First-principles data

r2SCAN run on Y6PAs5 (space group C2/m) finished: lattice constant a = 7.106 Å, lattice constant b = 12.31 Å, lattice constant c = 7.106 Å
PBEsol run on K₂CuNbSe₄ (potassium copper niobium selenide) (space group No. 70) finished: calculated band gap = 1.6 eV
WC run on BaGe₇P₁₂ (space group No. 148) (remark: doubtful: it includes the strain energy of another functional's geometry) finished: formation energy = -0.2 eV/atom
PBEsol run on Ba₂Cu₃O₅ (barium copper oxide) (space group No. 12), Zn_Cu (4-fold site), 1/15 substitution finished: density of states within about 0.4 eV of the Fermi level = 0.321 states/eV per atom
PBEsol run on Ni2AuIn2 (space group P4/mbm), (100) surface, 3.4 Å film finished: surface energy = 1.4 J/m2
PBEsol run on intermetallic Co₃Pt₃Ni₂ (100) surface (space group No. 71), 9.1 Å thick film finished: magnetic moment = 1.0 μB/atom
HSE06 run on BaSrTe2 (space group P4/mmm), (110) surface, 10.2 Å film finished: calculated band gap = 2.5 eV
r2SCAN run on GeO2 (space group Pnma) finished: lattice constant a = 4.807 Å, lattice constant b = 3.693 Å, lattice constant c = 8.141 Å